Task: estimate the CCSD(T)//ωB97X-D3(BJ) result for the gas-phase reaction e + SiF₂ClI → SiFClI + F⁺ + 2e (remark: not checked against measurements).
Answer: thermodynamic threshold energy at 0 K 23.98 eV

Q: What does B2GP-PLYP-D3(BJ)//ωB97X-D3(BJ) give for the formation of the H₂O⁺/TiCl₄⁻ ion pair in electron collisions with free TiCl₄(OH₂) molecules (remark: not checked against measurements)?
A: The thermodynamic threshold energy at 0 K is 10.12 eV.